Simulation summary

fluorinated monoclinic ZrO2(-111), with 18.0 F per nm², etch step *ZrF4 + HF(g) → *ZrF4-F + H (on 1 O) (HF splitting its H-F bond), at a site with one Zr that starts bonded to O at 1.97, O at 1.99, O at 2.24, F at 2.02, F at 2.07, F at 2.16 and F at 2.36 Å, 1.33 nm² cell by r2SCAN+rVV10 (remark: the surface is metastable, as it has a lower form) => Zr-F distance at the transition state (a bond that the reaction forms) 2.05 Å, F-H distance at the transition state (a bond that the reaction breaks) 1.36 Å, lower bound on the transition state's imaginary frequency 208 cm-1
α-cristobalite SiO2(101) with 4.9 single silanols per nm², etch step (*O)3ZrF + HF(g) → (*O)2ZrF2···*OH (HF adding across the Zr-O back bond; Zr in place of the reacting Si atom), 1.63 nm² cell by r2SCAN+rVV10 => Zr-F distance at the transition state (a bond that the reaction forms) 2.25 Å, O-H distance at the transition state (a bond that the reaction forms) 1.35 Å, F-H distance at the transition state (a bond that the reaction breaks) 1.06 Å